DFT results

TiTaNi [Fmmm] was studied in PBEsol, where its longitudinal sound speed in the polycrystalline material equals 4.954 km s⁻¹, its polycrystalline transverse sound velocity equals 2.257 km s⁻¹ and its Debye characteristic temperature from elastic data equals 308.9 K. Rb5KSOTe [P4mm] was studied in SevenNet-l3i5 (machine-learned potential), where its GH equals 2.40 GPa, its E_Hill equals 6.74 GPa, its C11 equals 19.57 GPa, its C12 equals 4.90 GPa, its C13 equals 9.99 GPa and its C33 equals 20.59 GPa. Within LDA, ZrRhPdPt [Pmmm] is found to have a density of states N(E) averaged over approximately EF ± 0.2 eV of 0.772 states/eV per atom and an average vF of 3.304 10⁵ m/s. Within PBEsol, MoAl [P4/mmm] is found to have a density of states N(E) averaged over approximately EF ± 0.2 eV of 0.665 states/eV per atom and an average vF of 6.832 10⁵ m/s.